Computed values

crystal	space group	case	theory	result
tetragonal Er1 Ir1 Si3	I4mm	-0.8% uniaxial strain along [001]	MGGAC	magnetization M 0.53 Bohr magnetons per atom
tetragonal Ga1 Mg1 Ni2	P4/mmm	-	r²SCAN	volume 12.8 Å³ per atom